Sn2Cs2O3 [Pnma, #62] by r2SCAN -> static permittivity that screens a point charge 7.5
potassium pentafluorotellurate (KTeF5) [Pbcm, #57] by r2SCAN -> static permittivity that screens a point charge 4.4
HoVO4 [I41/a] by r2SCAN -> static permittivity that screens a point charge 15.2
SbAs3Se6 [P-1, #2] by r2SCAN+rVV10 -> static permittivity that screens a point charge 12.4
La2TiO5 [Pnma] by r2SCAN -> static permittivity that screens a point charge 27.0
Sr2Ca2Bi2S [I4/mmm] by r2SCAN+rVV10 -> static permittivity that screens a point charge 23.7
BaS2 [I4/mcm] by r2SCAN+rVV10 -> static permittivity that screens a point charge 9.7
GaAl4Sb5 [Imm2] by r2SCAN+rVV10 -> static permittivity that screens a point charge 12.2
Be2Ge2As3P [C2] by r2SCAN -> static permittivity that screens a point charge 11.8
HgIn2Se3 [C2/m] by r2SCAN+rVV10 -> static permittivity that screens a point charge 10.4
BiCuTe2 [P3m1] by r2SCAN+rVV10 -> static permittivity that screens a point charge 80.1
FeSi4P4 [P1, #1] by r2SCAN -> static permittivity that screens a point charge 17.9